With RPBE, we obtain for the asymmetrical [110] tilt boundary (-6 6 5)∥(1 -1 -3) (34.3° misorientation) in NiAl with the CsCl structure (remark: not checked against measurements; a lower structure may exist) a grain boundary energy of 0.97 J/m2.
Calculations on C interstitial in an amorphous HfO2 stack sandwiched between TiN(001) electrodes, with 5.2 more O atoms per nm² (defect density = 8.6×10¹³ cm⁻², located in the electrode's outer plane at interface 1) with DFT-PBEsol (remark: one site in one model; includes another atom's leaving its site; includes a wider rearrangement of the stack; not checked against measurements) yield a formation energy at the electrode's Fermi level (against graphite) of 2.14 eV.
With ωB97M-V//r²SCAN+rVV10, we obtain for CH2F2 on an unpassivated Si(100) wafer surface, p(2×2) with buckled dimers (adsorbed without dissociation, 0.85/nm²) (remark: the same calculation in r2SCAN+rVV10 missed its lab check) an E_slab+ads − E_slab − E_ads,free of -0.40 eV.
With DFT-HSE06, we obtain for a zinc substitutional on indium (ZnIn) in bixbyite In2O3 [Ia-3] (at the 24d position, 6 × O at ⟨d⟩ = 2.19 Å) (remark: not checked against measurements) a highest stable charge q of 2 e and a minimum stable charge state of -1 e.
Calculations on the reaction HF(g) → HF(surface, split or whole) on AlN(10-10), with one OH on each top Al and one H on each top N, after adsorbing 2.2 HF per nm² (0.93 nm² surface cell) with r²SCAN+rVV10 (remark: not checked against measurements; a rebuilt layer, which a real surface needn't reach; the starting surface has a lower form) yield a mean energy of reaction for building up this coverage from zero of -2.17 eV and an average reaction energy from 1.1 per nm² to this coverage of -1.87 eV.
With DFT-HSE06, we obtain for Ge on As's site in zinc-blende AlAs [F-43m] (with the pure elements as reservoirs) (remark: not checked against measurements) a formation energy ΔE_f with the Fermi level at the center of the bandgap of 1.81 eV, a stable charge state q at midgap E_F of -1 e, a defect formation energy of the +1 charge state for E_F at the valence band edge of 2.32 eV, a defect formation energy of the 0 charge state for E_F at the valence band edge of 2.41 eV and a defect formation energy of the -1 charge state for E_F at the valence band edge of 2.86 eV.
With ωB97X-D3(BJ), we obtain for the product complex of the gas-phase reaction Zr(N(CH3)2)4 + SiH3NHSiH3 → Zr(N(SiH3)2)(N(CH3)2)3 + HN(CH3)2 (singlet; second reactant: a molecular model of an imide bridge; surface modeled: silicon nitride) an interatomic distance R(Zr-N) for the bond cleaved during the reaction of 2.50 Å, a MBO(Zr–N) for the bond broken during the reaction of 0.29, an interatomic distance R(H-N) for the bond cleaved during the reaction of 3.08 Å, a MBO(H–N) for the bond broken during the reaction of 0.00, a separation of the zirconium and nitrogen atoms between which the reaction forms a bond of 2.12 Å and a Mayer bond order (MBO) of the Zr–N bond created during the reaction of 0.72.
With PBEsol with a finer k-mesh on r²SCAN+rVV10 geometries, we obtain for a wurtzite Al0.67Sc0.33N(0001) thin-film capacitor with its top and bottom Al(111) electrodes shorted together (8 cation planes thick, ordered alloy with zigzag chains of the rarer cation, fcc Al strained to fit the film, abrupt single-domain model, with 1/3 N removed and 1/3 O added for each outermost cation at its top interface, polarized away from the top interface) (remark: the same calculation in HSE06 missed its lab check) a conduction-band offset from the electrode Fermi level (P away from the interface) of 0.60 eV, an electron Schottky barrier height with polarization pointing toward the interface of 0.85 eV, a Schottky barrier for holes Φ_Bp (P away from the contact) of 2.24 eV and a hole barrier height for polarization directed toward the interface of 1.99 eV.
With LAK on r²SCAN geometries, we obtain for an O atom (bonded to 3 In and 1 Zn; 2.96 Å from the defect) at an O vacancy holding two H (charge +2; as one H on metal and a hydroxyl; the missing O was bonded to 3 In and 1 Zn; nearest metals Zn at 1.9 Å, In at 2.2 Å, In at 2.2 Å, In at 2.7 Å and Zn at 3.3 Å) in amorphous In-Zn oxide (In:Zn = 1:1) (remark: such values missed their lab check; a learned potential made the glass; the structure isn't a minimum in HSE06) an oxygen-17 quadrupolar coupling C_Q of -2.44 MHz.
With r²SCAN ΔSCF, we obtain for a Zn atom (neighbours O at 1.96, 2.02 and 2.15 Å; H at 1.62 Å; nearest metal Zn at 2.81 Å; 1.62 Å from the defect) at interstitial H (charge -1; as H on metal; nearest metals Zn at 1.6 Å, Zn at 1.7 Å, Zn at 2.2 Å, Zn at 2.8 Å and Zn at 3.2 Å) in amorphous Ga-Zn oxide (Ga:Zn = 1:5) (remark: not checked against measurements; a learned potential made the glass; usually not the lowest form at this charge; includes a lasting rearrangement of the glass; without the cell's charged background, about 0.2 eV higher per unit of positive charge) a Zn 2p core-level binding energy shift relative to the Zn average in the defect-free film of 0.48 eV.
Calculations on antipolar Pbca-HfO2 with 12.5% of the host cations replaced by gadolinium and 12.5% by niobium (unstressed, disorder represented by a single Hf24Gd4Nb4O64 quasirandom cell) with DFT (LDA) (remark: not checked against measurements) yield a smallest pseudocubic lattice constant of 4.980 Å, a length of the middle pseudocubic axis of 5.034 Å and a longest pseudocubic lattice constant of 5.197 Å.
With DFT-r2SCAN, we obtain for the nitrogen self-interstitial (N_i) in wurtzite GaN (lowest-energy structure taken separately for each charge) (remark: not checked against measurements) a lowest eigenvalue of the elastic dipole tensor in charge state -1, with the Fermi level at the VBM (positive for lattice expansion) of 10.6 eV, a middle of the three eigenvalues of the elastic dipole P, charge state q = -1, Fermi level pinned at the VBM, P > 0 for expansion of 12.3 eV and a P_max(q = -1, E_F = E_VBM), largest eigenvalue of the elastic dipole tensor (positive = expansion) of 22.9 eV.
Calculations on the gas-phase reaction NbCl4(NH2) → NbCl4 + NH2 with r²SCAN-D4//PBE0-D3(BJ) (remark: not checked against measurements) yield a DH_298 (bond dissociation enthalpy) of 281.9 kJ mol⁻¹.
With r²SCAN+rVV10, we obtain for polar orthorhombic (Pca21) Hf0.5Zr0.5O2 with Al on 6.25% of the cation sites, Ce on 3.12% of the cation sites and compensating vacancies on 1.56% of the O sites (stress-free, one quasi-random Zr15Hf14Al2CeO63 cell, uniform polarization reversal with oxygen crossing the cation planes, through Pbcm) (remark: this method missed its lab check; real films switch at far lower fields) a forward-switching intrinsic E_c, from the steepest gradient of the energy–polarization path of 14.3 MV/cm and an E_c (intrinsic, max. path slope, backward) of 15.2 MV/cm.
Calculations on an O atom (neighbours Zn at 1.84 Å (which has 3 O), In at 2.09 Å (6 O), In at 2.11 Å (6 O); 3.0 Å from the defect) at an O vacancy (charge 0; the missing O was bonded to 1 In, 1 Ga and 2 Zn; nearest metals Ga at 1.7 Å, In at 1.8 Å, Zn at 2.5 Å, Zn at 2.6 Å and Ga at 3.4 Å) in amorphous InGaZnO4 (cooled at 270 K/ps) with r²SCAN with half a core hole (remark: such values missed their lab check; a learned potential made the glass) yield an O K-edge XAS onset shift vs. the same atom in the defect-free structure of -0.16 eV and an O K-edge NEXAFS centroid shift referenced to the same atom without the defect of -0.15 eV.
With rev-vdW-DF2, we obtain for adsorbed SiI2CH3 on the Si termination of C49-TiSi2(021) (indexed with a < c < b) a Bader net charge Q_ads of -0.09 e, a ΔΦ upon adsorption (1 adsorbate per 1.36 nm²) of -0.21 eV and a highest adsorbate normal-mode frequency (harmonic approximation) of 3033 cm⁻¹.